First-principles data

perovskite SrTiO3 with 1 Al for Ti and 1 Ta for Ti in 4 formula units (lowest arrangement found, stress-free, space group P4/m, pseudocubic axes a ≤ b ≤ c, single domain at 0 K and fixed strain) was studied in PBEsol (remark: the same calculation in r2SCAN+rVV10 missed its lab check; omits the quantum motion that keeps real SrTiO3 non-polar), where its c-axis relative permittivity between −1 and +1 MV/cm equals 109, its P_ind along c (E = 1 MV/cm) equals 9.60 μC cm⁻² and its volumetric capacitive energy density at 1 MV cm⁻¹ along c equals 3.41 J/cm³.
Ruddlesden-Popper Ca3Zr2O7 (stress-free, space group Cmc21, the ideal Ruddlesden-Popper cell's axes a ≤ b, single domain at 0 K and fixed strain) was studied in r2SCAN+rVV10 with PBEsol's Born charges and ε∞ (remark: not checked against measurements), where its dielectric constant along b between fields of ±1 MV/cm equals 25.2, its induced polarization ΔP_b at 1 MV/cm (E ∥ b, polarity with the weaker response) equals 2.12 μC cm⁻², its energy stored per unit volume in a 1 MV/cm field along the stiffer of the ±b directions equals 1.05 J/cm³, its change in polarization on applying 1 MV/cm along the softer of the ±b directions equals 2.17 μC cm⁻² and its dielectric energy density at 1 MV/cm applied in the more easily polarised sense of the b axis equals 1.09 J/cm³.
rutile TiO2 ((110) film at -2% biaxial strain, space group Imma, the ideal rutile cell's axes a ≤ b, single domain at 0 K and fixed strain) was studied in LDA (remark: the same calculation in r2SCAN+rVV10 missed its lab check; the field probably drives it into or near another form; undoped rutile TiO2 comes out much too soft), where its through-thickness large-signal dielectric constant κ for a ±1 MV/cm field swing equals 295, its out-of-plane ΔP at 1 MV/cm equals 26.06 μC cm⁻² and its out-of-plane W_st at 1 MV/cm equals 14.40 J/cm³.
SrHfO₃ perovskite containing 1 strontium vacancy and 1 oxygen vacancy per 8 formula units (most stable configuration found, fully relaxed, Pm symmetry, pseudocubic a ≤ b ≤ c, clamped single-domain values at 0 K) was studied in LDA (remark: not checked against measurements), where its c-axis relative permittivity between −1 and +1 MV/cm equals 24.4, its P_ind along c (E = 1 MV/cm) equals 2.08 μC cm⁻² and its volumetric capacitive energy density at 1 MV cm⁻¹ along c equals 1.03 J/cm³.
Within LDA, Ruddlesden-Popper Sr3Ti2O7 with 2 Al for Ti and 1 O vacancy in 2 formula units (lowest arrangement found, stress-free, space group Cmmm, the ideal Ruddlesden-Popper cell's axes a ≤ b, single domain at 0 K and fixed strain) (remark: the same calculation in r2SCAN+rVV10 missed its lab check) is found to have a dielectric constant along b between fields of ±1 MV/cm of 24.1, an induced polarisation along the b axis at 1 MV/cm of 2.04 μC cm⁻² and a W_st (1 MV/cm, E ∥ b) of 1.03 J/cm³.
the rutile polymorph of TiO₂ ((110) film clamped to the lattice of SnO2, space group Ima2, the ideal rutile cell's axes a ≤ b, single domain at 0 K and fixed strain) was studied in LDA (remark: the same calculation in r2SCAN+rVV10 missed its lab check; the cell is polar, so this may be a frozen ferroelectric's response; undoped rutile TiO2 comes out much too soft), where its through-thickness large-signal dielectric constant κ for a ±1 MV/cm field swing equals 39.0, its out-of-plane ΔP at 1 MV/cm equals 3.37 μC cm⁻² and its out-of-plane W_st at 1 MV/cm equals 1.67 J/cm³.
Within PBEsol, rutile TiO2 with 2 Al for Ti and 1 O vacancy in 16 formula units (lowest arrangement found, (100) film at -1% biaxial strain, space group Cm, the ideal rutile cell's axes, single domain at 0 K and fixed strain) (remark: the same calculation in r2SCAN+rVV10 missed its lab check; the rutile cell can't hold a distortion that may lower it; the cell is polar, so this may be a frozen ferroelectric's response; undoped rutile TiO2 comes out much too soft) is found to have a through-thickness large-signal dielectric constant κ for a ±1 MV/cm field swing of 102, an induced OOP polarization at 1 MV/cm (dielectrically stiffer sense) of 8.44 μC cm⁻² and an out-of-plane W_st at 1 MV/cm (stiffer field polarity) of 3.75 J/cm³.
a periodic (111) heterostructure of alternating SrTiO₃ and SrHfO₃ perovskite layers (2 and 2 cation planes in turn, stress-free, space group Pc, pseudocubic axes a ≤ b ≤ c, single domain at 0 K and fixed strain) was studied in LDA (remark: the same calculation in r2SCAN+rVV10 missed its lab check; omits the quantum motion that keeps real SrTiO3 non-polar), where its ε_r (E ⊥ layers, between ±1 MV/cm) equals 58.2, its polarization induced by 1 MV/cm (normal to the layers, in the stiffer sense) equals 5.00 μC/cm², its energy density stored at 1 MV/cm (normal to the layers, in the stiffer sense) equals 2.49 J/cm³, its polarization induced by 1 MV/cm (normal to the layers, in the softer sense) equals 5.12 μC/cm² and its energy density stored at 1 MV/cm (normal to the layers, in the softer sense) equals 2.56 J/cm³.
Ca-substituted Ruddlesden-Popper Sr₂TiO₄ (1 Ca on Sr sites per 4 f.u.) (stress-free, space group Cm, the ideal Ruddlesden-Popper cell's axes a ≤ b, single domain at 0 K and fixed strain) was studied in LDA (remark: the same calculation in r2SCAN+rVV10 missed its lab check; the cell is polar, so this may be a frozen ferroelectric's response), where its a-axis large-signal dielectric constant κ for a ±1 MV/cm field swing equals 64.1, its induced polarization P_ind (1 MV/cm, E ∥ a) equals 5.58 μC cm⁻² and its W_st (1 MV/cm, E ∥ a) equals 2.74 J/cm³.
Within PBEsol, the perovskite modification of CaZrO₃ (single-domain P21/m film, (001) orientation, biaxial strain of -3%, a ≤ b in pseudocubic notation, fixed cell at 0 K) (remark: not checked against measurements) is found to have a through-thickness large-signal dielectric constant κ for a ±1 MV/cm field swing of 48.1, an out-of-plane ΔP at 1 MV/cm of 4.17 μC cm⁻² and an out-of-plane W_st at 1 MV/cm of 2.04 J/cm³.
Within LDA, rutile TiO₂ with 1 Ti replaced by Al and 1 by Sb in a supercell of 8 formula units (stress-free orthorhombic cell (Imm2), most stable ordering examined, axes of the rutile prototype with a ≤ b, constant-strain values for one domain at 0 K) (remark: the same calculation in r2SCAN+rVV10 missed its lab check; functionals disagree on whether it's polar; undoped rutile TiO2 comes out much too soft) is found to have a c-axis relative permittivity between −1 and +1 MV/cm of 95.7, an induced polarization P_ind at E = 1 MV/cm (along c, stiffer polarity) of 8.32 μC cm⁻², an electrostatic energy density stored under a c-axis field of 1 MV/cm in the stiffer sense of 4.02 J/cm³, an induced dipole moment per unit volume at 1 MV/cm along +c or −c, whichever is dielectrically softer of 8.46 μC cm⁻² and a dielectric energy storage density at 1 MV/cm along the more polarizable of the +c and −c directions of 4.09 J/cm³.
rs-MgO (16-f.u. supercell, 2 Mg replaced with Be) (one quasi-random cell, (001) film at -1% biaxial strain, space group P1, pseudocubic axes a ≤ b, single domain at 0 K and fixed strain) was studied in LDA (remark: not checked against measurements; r2SCAN+rVV10 misses the rise in permittivity seen in real (Be,Mg)O films), where its through-thickness large-signal dielectric constant κ for a ±1 MV/cm field swing equals 10.4, its out-of-plane ΔP at 1 MV/cm equals 0.83 μC cm⁻² and its out-of-plane W_st at 1 MV/cm equals 0.41 J/cm³.
Within LDA, anatase TiO₂ co-doped with 1 Sc and 1 Ta on Ti sites per 16 formula units (lowest arrangement found, stress-free, space group Pmm2, the ideal anatase cell's axes a ≤ b, single domain at 0 K and fixed strain) (remark: the same calculation in r2SCAN+rVV10 missed its lab check) is found to have an a-axis large-signal dielectric constant κ for a ±1 MV/cm field swing of 57.0, an induced polarization P_ind (1 MV/cm, E ∥ a) of 4.96 μC cm⁻² and a W_st (1 MV/cm, E ∥ a) of 2.43 J/cm³.
rutile TiO2 with 1 Sc for Ti and 1 V for Ti in 8 formula units (lowest arrangement found, stress-free, space group P1, the ideal rutile cell's axes a ≤ b, single domain at 0 K and fixed strain) was studied in PBEsol (remark: the same calculation in r2SCAN+rVV10 missed its lab check; the cell is polar, so this may be a frozen ferroelectric's response; undoped rutile TiO2 comes out much too soft), where its c-axis relative permittivity between −1 and +1 MV/cm equals 80.1, its induced polarization P_ind at E = 1 MV/cm (along c, stiffer polarity) equals 6.99 μC cm⁻², its electrostatic energy density stored under a c-axis field of 1 MV/cm in the stiffer sense equals 3.46 J/cm³, its induced dipole moment per unit volume at 1 MV/cm along +c or −c, whichever is dielectrically softer equals 7.02 μC cm⁻² and its dielectric energy storage density at 1 MV/cm along the more polarizable of the +c and −c directions equals 3.48 J/cm³.
Within r2SCAN+rVV10 with PBEsol's Born charges and ε∞, Ruddlesden-Popper Sr4Ti3O10 ((001) film at +3% biaxial strain, space group Aea2, the ideal Ruddlesden-Popper cell's axes a ≤ b, single domain at 0 K and fixed strain) (remark: this method missed its lab check; the Ruddlesden-Popper cell can't hold tilts that may lower it; the cell is polar, so this may be a frozen ferroelectric's response) is found to have a through-thickness large-signal dielectric constant κ for a ±1 MV/cm field swing of 25.9, an out-of-plane ΔP at 1 MV/cm of 2.21 μC cm⁻² and an out-of-plane W_st at 1 MV/cm of 1.10 J/cm³.
Within PBEsol, the perovskite modification of BaZrO₃ ((001) film at +3% biaxial strain, space group Ima2, pseudocubic axes a ≤ b, single domain at 0 K and fixed strain) (remark: not checked against measurements; functionals disagree on how polar it is; the cell is polar, so this may be a frozen ferroelectric's response) is found to have a through-thickness large-signal dielectric constant κ for a ±1 MV/cm field swing of 40.6, an out-of-plane ΔP at 1 MV/cm of 3.50 μC cm⁻² and an out-of-plane W_st at 1 MV/cm of 1.75 J/cm³.
rutile TiO₂–SiO₂ with (001) superlattice ordering (1 and 3 cation planes in turn, stress-free, space group Cmmm, the ideal rutile cell's axes a ≤ b, single domain at 0 K and fixed strain) was studied in PBEsol (remark: the same calculation in r2SCAN+rVV10 missed its lab check; undoped rutile TiO2 comes out much too soft), where its ε_r (E ⊥ layers, between ±1 MV/cm) equals 16.6, its induced dipole moment per unit volume perpendicular to the layers at 1 MV/cm equals 1.38 μC cm⁻² and its stored energy density at an out-of-plane field of 1 MV/cm equals 0.69 J/cm³.
Si-substituted anatase TiO₂ (2 Si on Ti sites per 8 formula units) (single SQS, relaxed to zero stress, space group C2/m, ideal anatase axes with a ≤ b, single domain at 0 K and constant strain) was studied in PBEsol (remark: the same calculation in r2SCAN+rVV10 missed its lab check), where its dielectric constant along b between fields of ±1 MV/cm equals 34.6, its induced polarisation along the b axis at 1 MV/cm equals 2.98 μC cm⁻² and its W_st (1 MV/cm, E ∥ b) equals 1.49 J/cm³.
Within LDA, rutile TiO₂ with 1 Ti replaced by Al and 1 by P in a supercell of 16 formula units (most stable of the configurations considered, sp. gr. P1, a ≤ b (ideal rutile axes), single domain at 0 K, cell fixed at its stress-free shape and volume) (remark: the same calculation in r2SCAN+rVV10 missed its lab check; the rutile cell can't hold a distortion that may lower it; the cell is polar, so this may be a frozen ferroelectric's response; undoped rutile TiO2 comes out much too soft) is found to have a c-axis relative permittivity between −1 and +1 MV/cm of 116, an induced polarization P_ind at E = 1 MV/cm (along c, stiffer polarity) of 10.08 μC cm⁻², an electrostatic energy density stored under a c-axis field of 1 MV/cm in the stiffer sense of 4.71 J/cm³, an induced dipole moment per unit volume at 1 MV/cm along +c or −c, whichever is dielectrically softer of 10.34 μC cm⁻² and a dielectric energy storage density at 1 MV/cm along the more polarizable of the +c and −c directions of 4.86 J/cm³.
Within PBEsol, perovskite SrTiO3 with 1 Hf for Ti in 4 formula units ((111) film at 0% biaxial strain, space group P1, pseudocubic axes a ≤ b ≤ c, single domain at 0 K and fixed strain) (remark: the same calculation in r2SCAN+rVV10 missed its lab check; for one orientation of the dopants; seems to include a switch that may be irreversible; the cell is polar, so this may be a frozen ferroelectric's response; omits the quantum motion that keeps real SrTiO3 non-polar) is found to have a through-thickness large-signal dielectric constant κ for a ±1 MV/cm field swing of 169, an induced OOP polarization at 1 MV/cm (dielectrically stiffer sense) of 5.93 μC cm⁻² and an out-of-plane W_st at 1 MV/cm (stiffer field polarity) of 2.87 J/cm³.
an anatase TiO₂/HfO₂ (001) superlattice (3 and 1 cation planes in turn, stress-free, space group C2, the ideal anatase cell's axes a ≤ b, single domain at 0 K and fixed strain) was studied in PBEsol (remark: the same calculation in r2SCAN+rVV10 missed its lab check; functionals disagree on whether it's polar; the cell is polar, so this may be a frozen ferroelectric's response), where its ε_r (E ⊥ layers, between ±1 MV/cm) equals 23.7, its induced dipole moment per unit volume perpendicular to the layers at 1 MV/cm equals 2.01 μC cm⁻² and its stored energy density at an out-of-plane field of 1 MV/cm equals 1.01 J/cm³.
anatase TiO₂:Ba (2 Ba replacing Ti, 2 O vacancies, 8-formula-unit cell) (most stable configuration found, cell and ions fully relaxed, P-1 symmetry, ideal anatase axes (a ≤ b), single-domain response at fixed strain, T = 0 K) was studied in PBEsol (remark: the same calculation in r2SCAN+rVV10 missed its lab check; the anatase cell is probably only metastable), where its a-axis large-signal dielectric constant κ for a ±1 MV/cm field swing equals 18.7, its induced polarization P_ind (1 MV/cm, E ∥ a) equals 1.57 μC cm⁻² and its W_st (1 MV/cm, E ∥ a) equals 0.79 J/cm³.
TiO₂ (rutile phase, 8-f.u. supercell, 1 Ti replaced with Hf) ((110) film at +2% biaxial strain, space group Cm, the ideal rutile cell's axes a ≤ b, single domain at 0 K and fixed strain) was studied in PBEsol (remark: the same calculation in r2SCAN+rVV10 missed its lab check; functionals disagree on whether it's polar; for one orientation of the dopants; the cell is polar, so this may be a frozen ferroelectric's response; undoped rutile TiO2 comes out much too soft), where its through-thickness large-signal dielectric constant κ for a ±1 MV/cm field swing equals 93.7, its out-of-plane ΔP at 1 MV/cm equals 8.21 μC cm⁻² and its out-of-plane W_st at 1 MV/cm equals 4.04 J/cm³.
Within LDA, the perovskite modification of BaSnO₃ ((001) film at +1% biaxial strain, space group Fmmm, pseudocubic axes a ≤ b, single domain at 0 K and fixed strain) (remark: not checked against measurements; its symmetry isn't settled) is found to have a through-thickness large-signal dielectric constant κ for a ±1 MV/cm field swing of 19.3, an out-of-plane ΔP at 1 MV/cm of 1.62 μC cm⁻² and an out-of-plane W_st at 1 MV/cm of 0.81 J/cm³.